DFT results

Calculations on Hf-site W in monoclinic HfO2 (space group P2_1/c, monoclinic) (charge +1, spin 1/2, about C1 symmetry, nucleus: Hf with 7 O at 2.03 to 2.23 Å, 3.92 Å from the atom with the most spin) with r²SCAN on HSE06 geometries (remark: hardly checked against measurements for such a metal; the isotropic part lacks core polarization) yield an A_iso(¹⁷⁷Hf) of 6.26 MHz and a dipolar ¹⁷⁷Hf hyperfine coupling constant T (A∥ = a_iso + 2T) of 0.36 MHz.